Simulation summary

PET-OMAD, quasi-harmonic to first order (on a structure that the potential relaxed and DFT didn't) run on L10 InMg finished: mean linear thermal expansivity at 300 K calculated with a machine-learned force field (MLFF) = 34.2 10⁻⁶/K, Grüneisen parameter γ at 300 K (MLIP) = 1.99, linear thermal expansion coefficient along the a axis at 300 K from a machine-learning potential = 44.5 10⁻⁶/K, b-axis CTE at 300 K (ML potential) = 44.5 10⁻⁶/K, axial thermal expansivity (1/c)(dc/dT) at 300 K from an ML potential = 13.6 10⁻⁶/K
PET-OMat, quasi-harmonic to first order (on a structure that the potential relaxed and DFT didn't) run on IrSrSi3 (I4mm) finished: mean linear thermal expansivity at 300 K calculated with a machine-learned force field (MLFF) = 9.0 10⁻⁶/K, mean linear thermal expansion coefficient from 300 to 1000 K predicted by a machine-learning potential = 9.7 10⁻⁶/K, Grüneisen parameter γ at 300 K (MLIP) = 1.34, linear thermal expansion coefficient along the a axis at 300 K from a machine-learning potential = 13.7 10⁻⁶/K, b-axis CTE at 300 K (ML potential) = 13.7 10⁻⁶/K, axial thermal expansivity (1/c)(dc/dT) at 300 K from an ML potential = -0.5 10⁻⁶/K